scalar-relativistic ωB97M-V gives a neutral P atom interacting with a neutral Cl atom in vacuum (lowest electronic state found, relative to the separated-atom limit) (remark: not checked against measurements) an interaction energy (1.6 Å apart) of -0.164 eV and an interaction energy (1.8 Å apart) of -2.885 eV.
scalar-relativistic ωB97M-V predicts that a neutral Sc atom interacting with a neutral Ru atom in vacuum (lowest electronic state found, relative to the separated-atom limit) (remark: not checked against measurements) has an interaction energy (0.6 Å apart) of 908.2 eV, an interaction energy (0.7 Å apart) of 525.7 eV, an interaction energy (0.8 Å apart) of 298.8 eV, an interaction energy (0.9 Å apart) of 172.9 eV, an interaction energy (1 Å apart) of 101.7 eV and an interaction energy (1.1 Å apart) of 59.82 eV.
scalar-relativistic ωB97M-V gives an isolated pair of neutral Al and Fe atoms (lowest electronic state found, relative to the separate atoms) (remark: not checked against measurements) an interaction energy (1 Å apart) of 56.69 eV, an interaction energy (1.1 Å apart) of 35.83 eV, an interaction energy (1.2 Å apart) of 22.82 eV, an interaction energy (1.3 Å apart) of 14.83 eV, an interaction energy (1.4 Å apart) of 9.741 eV and an interaction energy (1.5 Å apart) of 6.178 eV.
scalar-relativistic ωB97M-V gives a neutral V atom interacting with a neutral Tl atom in vacuum (lowest electronic state found, relative to the separated-atom limit) (remark: not checked against measurements) an interaction energy (0.7 Å apart) of 763.4 eV, an interaction energy (0.8 Å apart) of 453.4 eV and an interaction energy (0.9 Å apart) of 281.7 eV.